First-principles data

* am-HfO2 with a surface OH concentration of 6.7 per nm², surface Hf atom (bonded to 7 O; 2.6 Å below the adsorbate-free surface's top heavy atom) beside intact adsorbed Ta(NMe2)5, adsorbate coverage of 0.84 per nm²: HSE06 ΔSCF on r2SCAN+rVV10 geometries (remark: its lab check passed, but had no case like this; one small patch, and a learned potential made the glass; its calibration, in a metal, may not carry over; a bond of the surface opens; less sure for a transition metal in a compound) Hf 4f7/2 core ionization energy (relative to the vacuum level of the surface with no adsorbate, calibrated using one experimental peak) 21.09 eV